Computed values

Compound	Space group	System	Method	Remark	Result
CdZnSSe	P3m1	P = 6 GPa	PBEsol	-	volume change -7.972 %
KTlCl2	P-3m1	-	PW91	-	orientationally averaged effective hole mass (harmonic average) 1.231 m0
Cd2SnZnO4	Pm	-2.4% isotropic strain within the (001) plane	PBE+D3(BJ)	-	atomic volume 14.8 A^3/atom
PbSi2N4	Pm	-	LDA	doubtful	orientationally averaged effective hole mass (harmonic average) 2.280 m0
TiWO5	Pmn2_1	+4.5% shear deformation between [010] and [001]	r2SCAN	-	average nearest-neighbor distance 1.809 Å; min. W–1NN distance 1.762 Å; first-shell W bond distance (max.) 2.113 Å
In3GaSe4	P3m1	-2% biaxial strain in the (0001) plane	PBE+D3(BJ)	-	a-axis length 3.883 Å; unit-cell parameter c 16.79 Å; crystallographic density D_x 5.529 g/cm3; average nearest-neighbor distance 2.599 Å; min. In–1NN distance 2.622 Å; first-shell In bond distance (max.) 2.784 Å
MoCo2B4	Immm	-2% [001] uniaxial strain	PET-OMat-S (machine-learned potential)	-	energy difference ΔE with respect to the unstrained lattice 5.657 meV per atom; axial stress under uniaxial loading (tensile positive) -11.17 GPa
CaCuP	P6_3/mmc	-3% [0001] uniaxial strain	PBEsol	-	electronic density of states near the Fermi level (within about 0.2 eV) 0.130 states/eV per atom; energy difference ΔE with respect to the unstrained lattice 4.505 meV per atom; axial stress under uniaxial loading (tensile positive) -2.729 GPa